Simulation summary

Task: estimate the r²SCAN+SOC result for monoclinic GeSi3C3Sn (Cm).
Answer: theoretical energy gap 0.2 eV

Q: What does r2SCAN give for Sr5Se4Te (Immm)?
A: The mean atomic volume is 32 Å³ per atom.

Task: estimate the PBEsol result for tetragonal Li4CaN2 (I41/amd).
Answer: volumetric mass density 1.800 g/cc, mean distance to the closest neighbouring atom 2.017 angstrom, unit-cell edge length a 3.738 angstrom, lattice parameter c 25.31 angstrom and mean distance between the calcium site and the 6 closest atoms 2.524 angstrom

Task: estimate the PBEsol result for TiSe2 (Fd-3m).
Answer: lowest optical phonon frequency at Γ (imaginary shown as negative) 84.18 cm^-1

Q: What does OFR2 give for La2NiSb (Amm2) (on the lattice of Sc2NiSb)?
A: The theoretical energy gap is 0.0 eV.

Task: estimate the SCAN+rVV10 result for monoclinic Mg2Cd3SeS4 (Cm).
Answer: electron band mass 0.20 m0

Q: What does r2SCAN give for cubic AuIn2 (Fm-3m) (under uniaxial strain of +0.8% in the [111] direction)?
A: The unit-cell edge length a is 6.578 angstrom, the volumetric mass density is 9.954 g/cc, the mean distance to the closest neighbouring atom is 2.846 angstrom, the shortest Au–X distance (X in the first shell) is 2.846 angstrom, the longest Au bond length in the first coordination shell is 2.857 angstrom and the average lateral strain is -0.330 %.
In experiments on unstrained AuIn2 (CaF2 type, Fm-3m), a = 6.51 Å. In experiments on unstrained AuIn2 (Fm-3m), the density is 10.3 g/cm³.

Q: What does rev-vdW-DF2 give for tetragonal La4CuAl (P4/mmm) (remark: doubtful: it includes the strain energy of another functional's geometry)?
A: The E_f is -0.1 eV per atom.

Task: estimate the PET-OMAD-S (machine-learned potential) result for double perovskite MgLa2GeO6.
Answer: lowest optical phonon frequency at Γ (imaginary shown as negative) 101.3 cm^-1

Q: What does PBEsol give for tetragonal Mn4Pd4Ge (I4/mmm) (remark: not the ground state)?
A: The theoretical energy gap is 0.0 eV.

Q: What does PBEsol give for Pd2CdZn6 (P-62m)?
A: The incompressibility is 111 GPa.

Task: estimate the HSE06 result for orthorhombic MoCo2 (Cmcm).
Answer: mean atomic volume 12 Å³ per atom

Q: What does PBEsol give for tetragonal V2SiO5 (I41/amd) (under uniaxial strain of -1.5% in the [001] direction) (remark: without LO-TO splitting)?
A: The maximum zone-center phonon frequency (no LO-TO splitting) is 966 cm^-1.

Task: estimate the PET-OMat-S+D3(BJ) (machine-learned potential) result for tetragonal CuAgB2S4 (I-4) ((100) plane strained biaxially by +1.2%) (remark: without LO-TO splitting).
Answer: maximum zone-center phonon frequency (no LO-TO splitting) 654 cm^-1

Q: What does LDA give for Rb2AgTlI4 (P2/m)?
A: The theoretical minimum direct band gap is 2.485 eV.

Task: estimate the LDA result for ZnGeAs2 (P-4m2).
Answer: near-Fermi-level density of states (DOS, window half-width ≈ 0.2 eV) 0.070 states/eV per atom